{"formula": "Ba2In2Sn7", "sg": "#12", "xc": "DFT (r2SCAN)", "magnitude of CQ(In) [MHz]": 197, "maximum indium nuclear quadrupole resonance (NQR) frequency [MHz]": 32.4}
{"formula": "V3Ga2Al", "sg": "#65", "xc": "DFT (r2SCAN)", "magnitude of CQ(Al) [MHz]": 7.85, "maximum aluminum nuclear quadrupole resonance (NQR) frequency [MHz]": 2.35}
{"formula": "Cs2NbF6", "sg": "#164", "xc": "DFT (r2SCAN)", "magnitude of CQ(Nb) [MHz]": 78.9, "maximum niobium nuclear quadrupole resonance (NQR) frequency [MHz]": 13.2, "fluorine electric field gradient (Vzz) [×10²¹ V/m²]": 4.57, "F-site field-gradient asymmetry parameter": 0.73}
{"formula": "ScPdSi2", "sg": "#63", "xc": "DFT (r2SCAN)", "magnitude of CQ(Pd) [MHz]": 90.1, "maximum palladium nuclear quadrupole resonance (NQR) frequency [MHz]": 27.0}